Calculated properties

Calculations on Hg as a dilute alloying solute in rhombohedral Zr₃NbC₄ (R3̄m) with r2SCAN yield a solution enthalpy ΔH_sol of mercury of 4.61 eV, an enthalpy of solution of Hg at saturation of 4.61 eV and a lattice volume change per dissolved mercury atom of 19.1 Å³.
Calculations on Hg as a dilute alloying solute in orthorhombic RuN₂ (Pnnm) with r2SCAN yield a solution enthalpy ΔH_sol of mercury of 3.10 eV, an enthalpy of solution of Hg at saturation of 3.10 eV and a lattice volume change per dissolved mercury atom of 7.5 Å³.
Calculations on Hg as a dilute alloying solute in monoclinic NbB₃ (C2/c) with r2SCAN yield a solution enthalpy ΔH_sol of mercury of 4.26 eV, an enthalpy of solution of Hg at saturation of 4.26 eV and a lattice volume change per dissolved mercury atom of 5.4 Å³.
Calculations on Hg as a dilute alloying solute in orthorhombic Co₁₃Ga₃ (Amm2) with r2SCAN yield a solution enthalpy ΔH_sol of mercury of 1.73 eV, an enthalpy of solution of Hg at saturation of 1.73 eV and a lattice volume change per dissolved mercury atom of 10.6 Å³.
Calculations on Hg as a dilute alloying solute in tetragonal FeIr₄ (I4/m) with r2SCAN yield a solution enthalpy ΔH_sol of mercury of 1.88 eV, an enthalpy of solution of Hg at saturation of 1.88 eV and a lattice volume change per dissolved mercury atom of 7.2 Å³.